DFT results

## monoclinic NbYO4 (No. 13)
PBE results
formation energy: -3.2 eV/atom

## fluorite-type SrF2
PBE results
formation energy: -4.1 eV/atom
measured: formation enthalpy = -289 kcal/mol, or -4.177 eV/atom (298 K)

## HfPtS2Te2 (Pm)
RPBE results
remark: doubtful: it includes the strain energy of another functional's geometry
formation energy: -0.6 eV/atom

## monoclinic Zn6Cd3Mg3Se4S8 (No. 8)
PBEsol results
formation energy: -0.8 eV/atom

## trigonal GeSSe (No. 156)
PBE+D3(BJ) results
formation energy: -0.2 eV/atom

## cubic Sn4Au4Sc3Lu (No. 215)
r2SCAN+rVV10 results
formation energy: -0.9 eV/atom

## monoclinic Al2VMn3B4 (No. 8)
PBEsol results
formation energy: -0.6 eV/atom

## orthorhombic WTa2Si6 (No. 21)
PBE results
formation energy: -0.4 eV/atom

## trigonal Mg3O2Se (No. 164)
SevenNet-l3i5 (machine-learned potential) results
formation energy: -1.9 eV/atom

## Li2PdP2O7 (Imma)
PBE results
formation energy: -2.0 eV/atom

## 1T-Nb2CS2
PBE+D3(BJ) results
formation energy: -1.0 eV/atom

## orthorhombic GaIn2N3 (No. 36)
PBE results
formation energy: 0.0 eV/atom

## tetragonal KCsH2F4 (No. 97)
RPBE results
formation energy: -2.2 eV/atom

## hexagonal Nb3ZrB8 (No. 191)
PET-MAD-S 1.6 (machine-learned potential) results
formation energy: -0.9 eV/atom

## tetragonal Sn3MgO4 (No. 107), 2D sheet, 1 ML
rev-vdW-DF2 results
formation energy: -1.6 eV/atom

## trigonal Hg3Cd3S3TeSe2 (No. 157)
LDA results
remark: doubtful: it includes the strain energy of another functional's geometry
formation energy: -0.4 eV/atom

## orthorhombic AgCuMg (No. 74)
PBE results
remark: doubtful: it includes the strain energy of another functional's geometry
formation energy: -0.1 eV/atom

## tetragonal TlLi2NaTe3 (No. 123)
PBEsol results
formation energy: -0.5 eV/atom

## WMoSi4 (C2/m)
optB88-vdW results
remark: doubtful: it includes the strain energy of another functional's geometry
formation energy: -0.2 eV/atom

## AuPdSn2 (P-3m1)
PET-MAD-S 1.6 (machine-learned potential) results
formation energy: -0.3 eV/atom

## rhombohedral Nb2Li16N8O (No. 148)
MACE-MPA-0 (machine-learned potential) results
formation energy: -0.9 eV/atom

## monoclinic MoWS2Se2 (No. 6), 2D sheet, 1 ML
PBE results
remark: doubtful: it includes the strain energy of another functional's geometry
formation energy: -0.7 eV/atom

## rhombohedral Y2GeI2 (No. 166)
LDA results
remark: doubtful: it includes the strain energy of another functional's geometry
formation energy: -1.5 eV/atom

## rhombohedral ZnSnSe2 (No. 160)
SevenNet-l3i5+D3(BJ) (machine-learned potential) results
formation energy: -0.4 eV/atom

## W2MoSi6 (C222)
r2SCAN results
formation energy: -0.3 eV/atom

## tetragonal Ta2Al2Bi2LiKO12 (No. 107)
PBEsol results
remark: doubtful: it includes the strain energy of another functional's geometry
formation energy: -2.5 eV/atom

## monoclinic TiSi2O6 (No. 5)
PBE results
remark: doubtful: it includes the strain energy of another functional's geometry
formation energy: -2.8 eV/atom

## Cs2CdSeSO6 (R3m)
LDA results
remark: doubtful: it includes the strain energy of another functional's geometry
formation energy: -1.7 eV/atom

## SnPb2SeTe2 (P-3m1)
PBEsol results
formation energy: -0.4 eV/atom

## orthorhombic Nb2CaLi2O7 (No. 63)
r2SCAN+rVV10 results
remark: doubtful: it includes the strain energy of another functional's geometry
formation energy: -2.9 eV/atom

## monoclinic Ni2Co6Si3Ge (No. 6)
r2SCAN results
formation energy: -0.3 eV/atom

## monoclinic MoCrW2O12 (No. 8)
LDA results
remark: doubtful: it includes the strain energy of another functional's geometry
formation energy: -2.2 eV/atom